Crystal  Symmetry  Case  Functional  Result
ordered Mg₀.₂Cd₀.₈Te  No. 160  -  HSE03  calculated maximum gap around the Fermi energy 1.569 eV; calculated gap between the highest occupied and lowest unoccupied levels 1.569 eV
K4MnBr6  R-3c  -  hybrid DFT (HSE06)  calculated maximum gap around the Fermi energy 4.500 eV; calculated gap between the highest occupied and lowest unoccupied levels 4.500 eV; largest single-site spin moment (m_max) 4.674 μB
CrF₆Mg  No. 149  neutral native F interstitial (Fᵢ), calculated in a cell of 24 atoms  DFT (r2SCAN)  calculated maximum gap around the Fermi energy 0.909 eV; calculated gap between the highest occupied and lowest unoccupied levels 0.565 eV
AsIn₆P₅  No. 5  neutral As-on-P antisite (As_P) (site 3 of 3), calculated in a cell of 36 atoms  DFT (PBEsol)  calculated maximum gap around the Fermi energy 0.373 eV; calculated gap between the highest occupied and lowest unoccupied levels 0.373 eV